Simulation summary

MACE-MPA-0 (machine-learned potential) predicts that a sheet of MoSe2 (in-plane ε_xx = ε_yy = +2%) has an E_strained − E_unstrained of 8.610 meV per atom and an average in-plane stress (tensile positive) of 2.085 N/m.
DFT (PBE) predicts that CdHgSTe [P3m1] has a minimum optical phonon frequency ω_min at the Γ point (imaginary modes negative) of 23.23 1/cm.